HSE06 hybrid DFT predicts that In2ZnLa3(110) [No. 123] (d_slab = 10.6 Å) (remark: doubtful: it includes the strain energy of another functional's geometry) has a γ_surf of 0.82 J/m2.
r2SCAN meta-GGA predicts that AuNi2Sc [No. 123] has a cell length a of 3.921 angstrom and a lattice parameter c of 3.665 angstrom.